Calculated properties

Calculations on an O atom (neighbours Ga at 1.93 Å (which has 4 O), In at 2.04 Å (4 O), In at 2.20 Å (5 O), In at 2.50 Å (5 O); 2.03 Å from the defect) at an O vacancy (charge +2; the missing O was bonded to 1 In, 1 Ga and 1 Zn; nearest metals Ga at 2.1 Å, Zn at 2.1 Å, In at 2.2 Å, Ga at 3.1 Å and Ga at 3.3 Å) in amorphous InGaZnO_x (In/Ga/Zn molar ratio 3/2/1) with r2SCAN with half a core hole (remark: such values missed their lab check; a learned potential made the glass) yield a shift of the onset of the O K-edge absorption (relative to the same atom without the defect) of 0.53 eV and a shift of the centroid of the O K-edge absorption (relative to the same atom without the defect) of 0.28 eV. Calculations on an O atom (of a hydroxyl; neighbours In at 2.20 Å (which has 4 O), In at 2.25 Å (5 O), In at 2.34 Å (6 O); H at 0.972 Å; 0.97 Å from the defect) at interstitial H (charge +1; as a hydroxyl; nearest metals In at 2.5 Å, In at 2.6 Å, In at 2.7 Å, Zn at 2.9 Å and Ga at 3.2 Å) in amorphous InGaZnO4 of low density (4.75 g/cm³) with LAK with a full core hole on r2SCAN geometries (remark: such values missed their lab check; a learned potential made the glass) yield a shift of the onset of the O K-edge absorption (relative to the same atom without the defect) of 2.30 eV and a shift of the centroid of the O K-edge absorption (relative to the same atom without the defect) of 0.80 eV.